First-principles data

compound & symmetry & functional & average QTAIM atomic volume of La [Å3] & average QTAIM atomic volume of Ni [Å3] & average QTAIM atomic volume of In [Å3] \\
\hline
LaNiIn5 & P4/mmm & r2SCAN & 22.9 & 16.6 & 25.3 \\